Computed values

Compound & Space group & Method & Elastic shear modulus [GPa] & E-modulus [GPa] & ν & Volumetric mass density [g/cm^3] & Bulk modulus under hydrostatic loading [GPa] & Universal elastic anisotropy (A$_{U}$) & experimental value \\
\hline
F1 In1 O3 Se1 & P-1, triclinic & DFT (r2SCAN) & 32.3 & 79.1 & 0.23 & 5.04 & 45.9 & 2.0 & - \\
intermetallic Ba$_{2}$Pd$_{5}$Au$_{5}$ & Pmmm, orthorhombic & DFT (r2SCAN) & 43.4 & 114 & 0.32 & 11.9 & 103 & 0.20 & - \\
Al2 Cu2 Hf1 Pd2 Ti1 & P-4m2, tetragonal & DFT (r2SCAN) & 46.4 & 127 & 0.37 & 8.65 & 160 & 2.3 & - \\
Na3Bi & Fm-3m & r²SCAN+rVV10 & 12.4 & 31.3 & 0.26 & 4.27 & 22.0 & 6.5 & Na3Bi (hexagonal, P63/mmc): density = 3.7 g/cm³ (calculated density) \\
niobium nickel phosphide (NbNiP) & Pnma, orthorhombic & DFT (r2SCAN) & 105 & 274 & 0.30 & 7.86 & 234 & 0.15 & - \\
calcium iridium germanide (CaIrGe$_{3}$) & I4mm, tetragonal & DFT (r2SCAN) & 38.0 & 101 & 0.33 & 7.67 & 98.3 & 0.11 & - \\
intermetallic SrRh$_{3}$Sn$_{2}$ & P6/mmm, hexagonal & DFT (r2SCAN) & 65.6 & 167 & 0.27 & 8.62 & 115 & 0.22 & - \\
C$_{6}$H$_{16}$I$_{4}$N$_{2}$Pb & P2$_{1}$/c, monoclinic & r²SCAN+rVV10 & 3.5 & 9.7 & 0.38 & 3.23 & 12.4 & 5.4 & - \\
Al1 N1 Na3 O9 P3 & P2$_{1}$3, cubic & DFT (r2SCAN) & 39.3 & 98.0 & 0.25 & 2.88 & 64.6 & 0.68 & - \\
intermetallic Mg$_{3}$Au$_{2}$Sn & P4/mmm, tetragonal & DFT (r2SCAN) & 17.3 & 48.0 & 0.38 & 8.30 & 69.5 & 1.4 & - \\
LiBC$_{2}$O$_{4}$F$_{2}$·2H$_{2}$O & P2$_{1}$/c, monoclinic & r²SCAN+rVV10 & 9.0 & 23.6 & 0.31 & 1.98 & 19.9 & 2.0 & - \\
lanthanum rhodium silicide (La$_{2}$Rh$_{2}$Si) & C2/c, monoclinic & DFT (r2SCAN) & 21.8 & 60.4 & 0.39 & 7.89 & 86.0 & 2.1 & - \\